Calculated properties

r2SCAN run on rhombohedral InNbCS (space group R3m, no. 160) finished: volume = 18.3 Å³/atom
PBEsol run on hexagonal MnBi intermetallic (space group P6_3/mmc, no. 194) finished: average DOS within approximately ±0.2 eV of the Fermi level = 0.493 states/eV per atom, average electron speed at the Fermi level = 5.479 10⁵ m/s, spin polarization around the Fermi energy = 5.56 %, max. atomic spin moment ms = 3.267 μ_B [expt.: ordered moment 3.8 μB (powder, for Mn, 293 K, form factor extrapolated to H = 0, neutron diffraction)]
PBE+rVV10L run on tetragonal MnPd intermetallic (space group P4/mmm, no. 123) finished: average DOS within approximately ±0.4 eV of the Fermi level = 0.492 states/eV per atom, max. atomic spin moment ms = 3.738 μ_B [expt.: MnPd (CuAuI type, P4/mmm): ordered moment 4.4 μB (for Mn, 298 K, neutron diffraction)]
PBEsol run on rhombohedral InGa3O6 (indium gallium oxide) (space group R3, no. 146) finished: electron effective mass m* = 0.20 m_e
PBEsol run on orthorhombic Al4PAs2Sb (space group Pmm2, no. 25) finished: volume = 23.7 Å³/atom
LDA run on trigonal GaAlN2 (gallium aluminum nitride) (space group P3m1, no. 156) finished: formation enthalpy = -1.43 eV atom⁻¹
MACE-MPA-0 (machine-learned potential) run on GeSiO4 (space group Cmmm) finished: volume = 8.9 Å³/atom
PBEsol run on orthorhombic HfGeO4 (space group Cmmm, no. 65) finished: lowest zone-center optical phonon frequency (negative if imaginary) = 132.1 cm⁻¹
AM05 run on trigonal Hf2Zr3TaN6 (hafnium zirconium tantalum nitride) (space group P3m1, no. 156), biaxial ε∥ = -1.5%, (0001) plane finished: volume = 11.2 Å³/atom
GLLB-SC run on Hf2TiSiO8 (space group I-4m2), +2.4% uniaxial strain along [110] finished: computed minimum direct band gap = 6.409 eV
PBEsol run on SnFe3Ge2 (space group P-6m2), no spin (remark: doubtful) finished: average DOS within approximately ±0.4 eV of the Fermi level = 1.673 states/eV per atom
PBEsol run on monoclinic MgCd2ZnS4 (magnesium cadmium zinc sulfide) (space group Pm, no. 6) finished: hole effective mass (harmonic mean over directions) = 0.456 m_e, shear modulus (VRH average) = 20.00 GPa, Young's modulus (Voigt–Reuss–Hill average) = 54.26 GPa, isotropic Poisson ratio (VRH) = 0.357, polycrystalline P-wave velocity = 4.714 km/s